DFT results

| compound | space group | method | bulk modulus B [GPa] |
|---|---|---|---|
| ordered MgTe0.75S0.25 | Pmm2, orthorhombic | r2SCAN+rVV10 | 43 |
| chalcopyrite LiInTe2 | - | r2SCAN+rVV10 | 28 |
| Ho2IrCu | P21/m | r2SCAN | 95 |
| Cr2Se3 | P-31c, trigonal | r2SCAN | 62 |